First-principles data

rhombohedral AlIn4AsSb4 [R3m, rhombohedral]; DFT-r2SCAN; average DOS within approximately ±0.2 eV of the Fermi level 0.034 states/eV per atom
tetragonal AlGaAu2Sr [I-4m2, tetragonal]; DFT-HSE06; average DOS within approximately ±0.2 eV of the Fermi level 0.406 states/eV per atom
hexagonal ScTe [P6_3/mmc, hexagonal], +2% biaxial strain in the (0001) plane; GAM; average DOS within approximately ±0.2 eV of the Fermi level 0.635 states/eV per atom; strain energy per atom 0.486 meV per atom; ⟨σ∥⟩ (tension positive) 0.444 GPa
orthorhombic GaZr5HfSb2 [Amm2, orthorhombic], -3% biaxial strain in the (001) plane, other dimensions held; DFT-r2SCAN; average DOS within approximately ±0.2 eV of the Fermi level 0.306 states/eV per atom; strain energy per atom 35.84 meV per atom; ⟨σ∥⟩ (tension positive) -9.394 GPa
tetragonal Al3W [I4/mmm, tetragonal]; HSEsol; average DOS within approximately ±0.2 eV of the Fermi level 0.498 states/eV per atom; ⟨vF⟩ 5.760 10⁵ m/s
tetragonal AgTi2 [I4/mmm, tetragonal], -1.5% uniaxial strain along [001]; DFT-PBEsol; average DOS within approximately ±0.2 eV of the Fermi level 0.646 states/eV per atom; ⟨vF⟩ 3.424 10⁵ m/s
rhombohedral Ga3Zn3Cu2 [R32, rhombohedral]; DFT-r2SCAN; average DOS within approximately ±0.2 eV of the Fermi level 0.172 states/eV per atom
InBiS2 [C2/m], at 6 GPa; DFT-r2SCAN; average DOS within approximately ±0.2 eV of the Fermi level 0.117 states/eV per atom